DFT results

At the phonons at Γ and the response to a field (r2SCAN) level, BeCdSi2P4 in I-4 shows a static dielectric constant used in AMSET of 11.2 and a polar phonon effective energy ħω_eff of 54 meV.